DFT results

r2SCAN+rVV10 run on AsSbSr (space group P21/m, #11), (001)-oriented surface, terminated by a half layer of Sr, with As beneath and, on the other side, terminated by a half layer of Sr, with Sb beneath finished: average surface energy of the two slab faces = 0.95 J m⁻², mean direction-averaged surface stress (tensile positive) = 0.2 N/m
r²SCAN run on WC-type NbN (space group P-6m2), dilute Ga solute (remark: it replaces Nb) finished: solution energy referenced to the solute chemical potential at saturation = 3.04 eV, solute misfit volume = -0.4 Å³ per solute atom
HSE run on MoSe4W (space group P-6m2, #187), tungsten vacancy finished: (+1/0) defect level above the top of the valence band = 0.11 eV, (+1/0) defect level below the bottom of the conduction band = 1.31 eV, (0/-1) defect level above the top of the valence band = 0.61 eV, (0/-1) defect level below the bottom of the conduction band = 0.81 eV, (-1/-2) defect level above the top of the valence band = 1.22 eV, (-1/-2) defect level below the bottom of the conduction band = 0.20 eV
r2SCAN+rVV10 run on Ba5SSe4 (space group Immm, #71), (001)-oriented surface, terminated by a half layer of BaS, with BaSe beneath, from the bulk band edges finished: electron affinity χ = 2.04 eV
HSE run on CaSb2Zn2 (space group P-3m1, #164), (10-11)-oriented surface, Zn-terminated, with Sb beneath, from the bulk band edges finished: electron affinity χ = 3.42 eV
r2SCAN with HSE06 band edges run on Ga2S4Zn (space group P-42m, #111), sulfur-on-gallium antisite, defect formation energy minimized over growth conditions finished: formation energy at the VBM for charge state -3 = 9.29 eV
r²SCAN run on cubic Laves phase Co2Ta, (110)-oriented surface, TaCo-terminated, with Co beneath finished: workfunction = 4.24 eV
r²SCAN run on Ge2O12Y5 (space group C2/m, #12), (001)-oriented surface, terminated by 2 O, with Y beneath and, on the other side, Y-terminated, with 2 O beneath finished: average surface energy of the two slab faces = 1.43 J m⁻², mean direction-averaged surface stress (tensile positive) = 0.1 N/m
r2SCAN+rVV10 run on Sn5Te6 (space group R-3m, #166), (0001)-oriented surface, Te-terminated, with Sn beneath finished: cleavage energy = 21.3 meV/Å^2, isotropic part of the surface stress tensor (positive for tension) = 0.2 N/m
HSE run on rock-salt ILi, lithium vacancy (V_{Li}) diffusion, 1- charge state finished: migration barrier for the shortest hop (4.26 Å) = 0.21 eV
HSE run on GeSi3 (space group P-4m2, #115), boron at the germanium position finished: (0/-1) defect level above the top of the valence band = 0.03 eV, (0/-1) defect level below the bottom of the conduction band = 0.90 eV
r²SCAN run on UPd2Ge2 (space group I4/mmm), (101) surface, ending in Pd over Ge finished: workfunction = 4.73 eV
r2SCAN with HSE06 band edges run on CoLa3O6S3W (space group P63/m, #176), sulfur vacancy (remark: further charges may be stable) finished: (+2/+1) defect level above the top of the valence band = 0.34 eV, (+2/+1) defect level below the bottom of the conduction band = 1.64 eV, (+1/0) defect level above the top of the valence band = 1.08 eV, (+1/0) defect level below the bottom of the conduction band = 0.90 eV
r2SCAN+rVV10 run on Cl5Cs3Hg (space group Pnma, #62), (001)-oriented surface, Cl-terminated, with Cl and 2 Cs beneath finished: surface energy = 0.26 J m⁻²
r²SCAN run on Sr2MgN2 (space group Ibam), (010) surface, ending in Sr over N, from the bulk band edges finished: electron affinity χ = 0.76 eV
r²SCAN run on MoS2 (space group P63/mmc), Sn migration by the interstitial mechanism, bulk 2H, charge +2 (remark: r2SCAN's barrier changed by -0.30 eV from the smaller supercell to the larger, so it may not be converged in the cell's size) finished: (0 0 1) in-plane migration barrier = 1.38 eV
r²SCAN run on L12 Ir3Zr, neutral zirconium vacancy, in the zirconium-rich limit finished: unrelaxed defect formation energy = 6.85 eV, ΔM_tot = 0.0 Bohr magnetons
r²SCAN run on PtRhSr (space group Imma, #74), (001)-oriented surface, terminated by a half layer of Pt, with Sr beneath finished: surface energy = 1.41 J m⁻²
HSE run on 4H-CSi (space group P63mc, #186), oxygen at the carbon position paired with phosphorus at the silicon position finished: binding energy of the complex for (O_{C}–P_{Si})^+3 formed from O_{C}^+2 + P_{Si}^+1 (positive means attraction) = -1.71 eV, binding energy of the complex for (O_{C}–P_{Si})^+2 formed from O_{C}^+1 + P_{Si}^+1 (positive means attraction) = 0.17 eV, binding energy of the complex for (O_{C}–P_{Si})^+1 formed from O_{C}^0 + P_{Si}^+1 (positive means attraction) = 1.57 eV
HSE run on rock-salt MnTe (space group Fm-3m, #225), (111)-oriented surface, terminated by a half layer of Mn, with Te beneath, from the bulk band edges finished: electron affinity χ = 4.67 eV
r2SCAN+rVV10 with HSE06 band edges run on Mg2P2Se6 (space group R-3, #148), iodine at the selenium position finished: unpaired-spin count for q = +1 = 0.00, unpaired-spin count for q = 0 = 1, unpaired-spin count for q = -1 = 0.00
r2SCAN with HSE06 band edges run on Cd3O4Zn (space group Pmn21, #31), aluminum at the zinc position (remark: further charges may be stable; Its formation energy is below zero at every Fermi level, so either the crystal takes up this defect in bulk, or a competing phase that would limit it isn't listed) finished: (+1/0) defect level above the top of the valence band = 1.29 eV, (+1/0) defect level below the bottom of the conduction band = 0.01 eV
HSE run on AgF6ScZn (space group P-31c, #163), (10-10)-oriented surface, terminated by a half layer of Ag2F4, with ZnSc beneath, from the bulk band edges finished: IP = 7.79 eV
HSE run on Ag2O3 (space group Fdd2, #43), (010)-oriented surface, O-terminated, with Ag beneath, from the bulk band edges finished: IP = 7.56 eV
r2SCAN with HSE06 band edges run on B2BiLuO6 (space group R-3, #148), bismuth-on-lutetium antisite, defect formation energy minimized over growth conditions (remark: further charges may be stable) finished: formation energy for E_F in the middle of the band gap = 0.08 eV
r²SCAN run on BaMg2Ti2O7 (space group Imm2), (010) surface, ending in O over 2 Mg and, on the other side, ending in TiO2 over BaO finished: average surface energy of the two slab faces = 1.22 J m⁻², occupied surface-state energy relative to the VBM = 0.61 eV, mean direction-averaged surface stress (tensile positive) = 3.1 N/m
r2SCAN+rVV10 run on CH2HgN5 (space group P21/c, #14) finished: E_f = 0.11 eV per atom
r2SCAN+rVV10 with HSE06 band edges run on CuInMgTe3 (space group Cm, #8), magnesium-on-indium antisite finished: (0/-1) defect level above the top of the valence band = 0.22 eV, (0/-1) defect level below the bottom of the conduction band = 1.20 eV
HSE run on LiH2PO3 (space group Pna21), (210) surface, ending in LiH3O2 over O, from the bulk band edges finished: electron affinity χ = -0.32 eV
r2SCAN with HSE06 band edges run on Bi2In4S9 (space group P-3c1, #165), bismuth vacancy (remark: further charges may be stable) finished: (+3/+1) defect level above the top of the valence band = 0.28 eV, (+3/+1) defect level below the bottom of the conduction band = 1.67 eV, (+1/-1) defect level above the top of the valence band = 0.79 eV, (+1/-1) defect level below the bottom of the conduction band = 1.16 eV, (-1/-3) defect level above the top of the valence band = 0.87 eV, (-1/-3) defect level below the bottom of the conduction band = 1.08 eV
r²SCAN run on C (space group Fd-3m, #227), substitutional germanium paired with substitutional sulfur finished: (+2/+1) defect level above the top of the valence band = 1.74 eV, (+1/0) defect level above the top of the valence band = 2.91 eV, (0/-1) defect level above the top of the valence band = 4.32 eV
r2SCAN with HSE06 band edges run on tetragonal As2O5, arsenic vacancy, site at 0.1 0.1 0, multiplicity 4, Wyckoff letter a finished: (0/-1) defect level above the top of the valence band = 2.35 eV, (0/-1) defect level below the bottom of the conduction band = 1.34 eV, (-1/-3) defect level above the top of the valence band = 2.86 eV, (-1/-3) defect level below the bottom of the conduction band = 0.83 eV, (-3/-5) defect level above the top of the valence band = 3.53 eV, (-3/-5) defect level below the bottom of the conduction band = 0.15 eV